Computed values

solid C9H19BN2 (SMILES [BH3-]c1n(C(C)C)cc[n+]1C(C)C), molecular crystal, space group P21/c, Z = 4 in the primitive cell
functional: rev-vdW-DF2
d_avg(B–C): 1.598 Å
smallest intermolecular B–H separation: 2.68 Å
smallest intermolecular C–H separation: 2.72 Å
nearest H–H distance between neighbouring molecules: 2.21 Å